| Crystal | Symmetry | System | Functional | Remark | Result | experiment |
|---|---|---|---|---|---|---|
| PbCdSn2Se4 | Imma | - | DFT (PBEsol) | - | energy relative to the P2/m order 0.026 meV/atom | - |
| Al8PdPt3 | Pm-3m | - | r2SCAN meta-GGA | - | density 7.343 g/cm³; mean distance to the nearest neighbour 2.553 Å; lattice constant a 5.899 Å; mean distance from the Al site to its 4 nearest neighbours 2.554 Å | - |
| ordered Cd0.8Mg0.2Se | I-4 | - | DFT (PBEsol) | - | hole mass (harmonic mean over directions) 0.222 m_e | - |
| ordered PdGeTe0.5Se0.5 | P2_1 | - | DFT (PBEsol) | - | volume 19 Å³ per atom | - |
| MgCu2-type Ni2Sc | - | pressurized to 10 GPa | r2SCAN meta-GGA | without LO-TO splitting | highest zone-center phonon frequency 371 cm⁻¹ | - |
| CdIn2SiO6 | R3 | R3 order with 62% unlike pairs | DFT (PBEsol) | - | formation energy -1.8 eV per atom | - |
| Cs3ScF6 | Fm-3m | - | PET-MAD-S 1.6 (machine-learned potential) | - | formation energy -3.6 eV per atom | - |
| Al5As5InSb | P3m1 | pressurized to 4 GPa | r2SCAN meta-GGA | - | volume 24 Å³ per atom | - |
| AsB4P3 | P3m1 | [11-20]–[1-100] shear strain: +1.2% | DFT (PBEsol) | - | lowest optical phonon at the zone centre (negative if imaginary) 130.8 cm⁻¹; mean electronic relative permittivity 9.402; long-wavelength refractive index (mean over directions) 3.066 | - |
| C20H10N2 | P-1 | pressurized to 3 GPa | HSE06+D3(BJ) | - | mean electron effective mass 2.14 electron masses | - |
| BaCd6Zn | P4/mmm | (110) biaxial strain, ε = +1% | PET-MAD-S 1.6 (machine-learned potential) | - | energy relative to the unstrained cell 0.989 meV/atom; mean in-plane stress, positive in tension 0.599 GPa | - |
| CoPtNi2Ge2 | P4mm | - | SCAN+rVV10 | doubtful: it includes the strain energy of another functional's geometry | formation energy -0.3 eV per atom | - |
| AsCuSr | I4_1md | lattice parameters set to BaCuAs values | TASK | - | calculated smallest direct gap 0.466 eV | - |
| GaNi6Ti | P4/mmm | lattice parameters set to CoNi6Ga values | HSE06 hybrid DFT | - | density of states within about 0.2 eV of the Fermi level 0.473 states/eV per atom | - |
| Al2FeSr | Cmcm | - | PBEsol+SOC | not the ground state | density of states within about 0.2 eV of the Fermi level 1.120 states/eV per atom; largest spin moment on one atom 1.717 μB; largest orbital moment on one atom, in size 0.114 μB | - |
| BaNa2S3SeSi | P1 | - | HSE06 hybrid DFT | - | calculated band gap 3.8 eV | - |
| 33R-carborundum | - | under biaxial strain of +2.4% in the (10-10) plane, other dimensions fixed | r2SCAN meta-GGA | - | mean distance to the nearest neighbour 1.900 Å; shortest distance from Si to its first shell of neighbours 1.899 Å; longest distance from Si to its first shell of neighbours 1.936 Å | - |
| ordered Sn1.5Ge2.5Pb3 | Cm | - | PET-MAD-S 1.6 (machine-learned potential) | - | lowest optical phonon at the zone centre (negative if imaginary) 16.14 cm⁻¹ | - |
| Bi3In5S3 | Pmm2 | - | WC | doubtful: it includes the strain energy of another functional's geometry | formation energy -0.2 eV per atom | - |
| Ag2BrI | - | sheet | GFN1-xTB (tight binding) | - | calculated smallest direct gap 2.937 eV | - |
| barium chromate(V) (Ba3Cr2O8) | R-3m | (10-10) biaxial strain, ε = +1.5% | HSE06 hybrid DFT | - | largest spin moment on one atom 0.770 μB | - |
| lithium cobalt dioxide (LiCoO2) | P6_3/mmc | - | r2SCAN meta-GGA | - | calculated smallest direct gap 1.805 eV | - |
| hexagonal cadmium(II) telluride | - | - | DFT (PBEsol) | - | elastic constant C13 28.24 GPa; elastic constant C33 71.27 GPa; elastic constant C44 11.80 GPa; Poisson's ratio (Hill average) 0.351; longitudinal speed of sound in a polycrystal 3.217 km/s; transverse speed of sound in a polycrystal 1.540 km/s | CdTe (F-43m): Poisson's ratio 0.4; CdTe (zincblende, F-43m): longitudinal speed of sound 3.4 km/s (300 K), transverse speed of sound 1.7 km/s (300 K) |
| CoNi2PtSi4 | Amm2 | 50% unlike-species pairs, Amm2 ordering | HISS | - | density of states within about 0.4 eV of the Fermi level 0.201 states/eV per atom | - |